Calculated properties

At the r2SCAN+rVV10 level, tin oxide (SnO) (Pmn21, No. 31) ([100]–[001] shear strain: +2.4%) shows a lowest zone-center optical phonon frequency (negative if imaginary) of 103.0 cm-1. At the PBEsol level, AgCuZnSnSe4 (I-4) shows a lowest zone-center optical phonon frequency (negative if imaginary) of 41.12 cm-1, an orientation-averaged phonon thermal conductivity at room temperature of 2.843 W/mK, a basal-plane (⊥ c) lattice thermal conductivity at room temperature of 2.898 W/mK, a lattice thermal conductivity in the c direction at room temperature of 2.732 W/mK and an average κL at room temperature (isotopically pure) of 2.860 W/mK. At the MACE-MPA-0+D3(BJ) (machine-learned potential) level, AlIn3P2AsSb (P1, No. 1) (+2% [010] uniaxial strain, lateral dimensions fixed) shows a lowest zone-center optical phonon frequency (negative if imaginary) of 60.89 cm-1. According to r2SCAN+rVV10, MoWSe2Te2 (P3m1, No. 156) has a lowest zone-center optical phonon frequency (negative if imaginary) of 23.21 cm-1. At the MACE-MPA-0+D3(BJ) (machine-learned potential) level, InAl2B2N5 (Imm2, No. 44) (uniaxial strain ∥ [001]: +1.5%) shows a lowest zone-center optical phonon frequency (negative if imaginary) of 118.4 cm-1. According to r2SCAN, PbSi3O8 (P2/m, No. 10) has a lowest zone-center optical phonon frequency (negative if imaginary) of 137.2 cm-1, an orientation-averaged phonon thermal conductivity at room temperature of 16.55 W/mK and an average κL at room temperature (isotopically pure) of 16.63 W/mK. According to PET-OMAD-S (machine-learned potential), yttrium vanadium selenide (YVSe4) (I41/a, No. 88) has a lowest zone-center optical phonon frequency (negative if imaginary) of 30.89 cm-1. At the PBEsol level, silver calcium tin selenide (Ag2CaSnSe4) (I-42m, No. 121) shows a lowest zone-center optical phonon frequency (negative if imaginary) of 13.87 cm-1. According to PBEsol, the Zn-Al compound Zn3Al2 (I4/mmm, No. 139) has a lowest zone-center optical phonon frequency (negative if imaginary) of 46.10 cm-1, a phonon-induced electrical resistivity parallel to the basal plane at room temperature of 3.821 μΩ-cm, a phonon contribution to the c-axis resistivity at room temperature of 4.392 μΩ-cm, an EPC constant λ of 0.453 and an average distance an electron travels between collisions at room temperature of 16.26 nm. According to PBEsol, the Al-Au-Zn compound Al3Au2Zn (P4/mmm, No. 123) has a lowest zone-center optical phonon frequency (negative if imaginary) of 39.17 cm-1. At the r2SCAN level, FePtNi (I4mm) (+2.4% biaxial strain in the (110) plane, other dimensions held) shows a lowest zone-center optical phonon frequency (negative if imaginary) of 106.1 cm-1. At the PET-MAD-S 1.6 (machine-learned potential) level, Ge4Sn2S4TeSe (Cm, No. 8) (ε_biax = -1.5% in the (001) plane, all other strains zero) (remark: doubtful: it relaxed to a cell whose proportions differ from the given one's by over 8%) shows a lowest zone-center optical phonon frequency (negative if imaginary) of 44.59 cm-1. According to PBEsol, SrRhF6 (R-3) (on the lattice of CaRhF6) has a lowest zone-center optical phonon frequency (negative if imaginary) of 98.25 cm-1. At the BEEF-vdW level, InGaSTe (P-3m1, No. 164) (biaxially strained by -0.5% in the (0001) plane) shows a lowest zone-center optical phonon frequency (negative if imaginary) of 17.08 cm-1. At the PET-OMat-S+D3(BJ) (machine-learned potential) level, LiTiRuAs (F-43m) shows a lowest zone-center optical phonon frequency (negative if imaginary) of 206.7 cm-1. At the LDA level, beryllium mercury telluride (Be3HgTe4) (P-43m, No. 215) (biaxially strained by +1.5% in the (110) plane) shows a lowest zone-center optical phonon frequency (negative if imaginary) of 52.58 cm-1. According to PBEsol, the Ta-Ir-Ni-Zn compound TaIrNiZn (I-4m2, No. 119) has a lowest zone-center optical phonon frequency (negative if imaginary) of 140.5 cm-1. At the r2SCAN level, α′-Ag3In shows a lowest zone-center optical phonon frequency (negative if imaginary) of 89.33 cm-1, an EPC constant λ of 0.361 and an average distance an electron travels between collisions at room temperature of 16.65 nm. At the HSE06 level, Ca2Os2Ge2C (C2/m, No. 12) shows a lowest zone-center optical phonon frequency (negative if imaginary) of 108.5 cm-1. In the lab, unstrained SiO2 (moganite, C2/c) shows a refractive index of 1.52 (at 589 nm, mean index). In the lab, unstrained SiO2 (α-quartz, P3121) shows an electronic permittivity of 2.4. According to PBEsol, coesite (SiO2) (C2/c) (+0.5% biaxial strain in the (010) plane) has a lowest zone-center optical phonon frequency (negative if imaginary) of 73.55 cm-1, an orientationally averaged electronic relative permittivity εr,∞ of 2.675 and a mean long-wavelength refractive index of 1.635. According to PBEsol, TiRhCu (C2/c) (+3% biaxial strain in the (010) plane) has a lowest zone-center optical phonon frequency (negative if imaginary) of 46.23 cm-1. According to rVV10, In3Ga3SSe5 (Cm, No. 8) has a lowest zone-center optical phonon frequency (negative if imaginary) of 42.54 cm-1. At the HSE06 level, sodium lithium aluminum telluride (NaLiAl2Te4) (I-4, No. 82) shows a lowest zone-center optical phonon frequency (negative if imaginary) of 44.70 cm-1. According to vdW-DF3-opt2, AlGeTe3 (P-31m, No. 162) has a lowest zone-center optical phonon frequency (negative if imaginary) of 54.74 cm-1. According to optB88-vdW, L12 Pt3Sn (Pm-3m, No. 221) has a lowest zone-center optical phonon frequency (negative if imaginary) of 78.73 cm-1. According to PBEsol, beryllium cadmium zinc sulfide (BeCd2ZnS4) (R3m, No. 160) (uniaxial strain ∥ [11-20]: +2.4%) has a lowest zone-center optical phonon frequency (negative if imaginary) of 33.41 cm-1, an orientationally averaged electronic relative permittivity εr,∞ of 6.080 and a mean long-wavelength refractive index of 2.466. At the MACE-MPA-0 (machine-learned potential) level, damiaoite (PtIn2) (uniaxial strain ∥ [110]: +2.25%) shows a lowest zone-center optical phonon frequency (negative if imaginary) of 118.6 cm-1. According to SevenNet-0 (machine-learned potential), the Hf-Rh-Au compound Hf2RhAu3 (P4mm, No. 99) has a lowest zone-center optical phonon frequency (negative if imaginary) of 48.57 cm-1. According to HSE06, YZnNiSn2 (I-4m2) (on the lattice of YZnNiGe2) has a lowest zone-center optical phonon frequency (negative if imaginary) of -54.74 cm-1. At the HSE06 level, Sc3Sb2Se (Immm, No. 71) (uniaxial strain ∥ [100]: -1.2%) shows a lowest zone-center optical phonon frequency (negative if imaginary) of 65.68 cm-1. At the HSE12s level, In2Al2P3As (P-4m2) shows a lowest zone-center optical phonon frequency (negative if imaginary) of 57.48 cm-1. According to rVV10, Ga3TeSe2 (Cm) (+1% biaxial strain in the (001) plane, other dimensions held) has a lowest zone-center optical phonon frequency (negative if imaginary) of 45.98 cm-1.